When a Pb-for-Pd substitution in Ge1 Ni1 Pd1 in No. 129 (1 in every 8 substituted) is calculated with HSE06, the density of states within about 0.4 eV of the Fermi energy is 0.303 states/eV per atom.
When a neutral Zr antisite on the W site in C4 Hf1 W2 Zr1 in No. 12 (32 atoms per supercell) is calculated with optB88-vdW, the density of states within about 0.4 eV of the Fermi energy is 0.302 states/eV per atom.
We ran SOGGA on a Sn-for-P substitution (site 2 of 6) in As2 Mo3 P6 W1 in No. 8 (1 in every 18 substituted) and found that its density of states within about 0.4 eV of the Fermi energy is 0.246 states/eV per atom.
We ran rev-vdW-DF2 on La4 Pd4 Sn3 Zn1 in No. 6 and found that its density of states within about 0.4 eV of the Fermi energy is 0.618 states/eV per atom.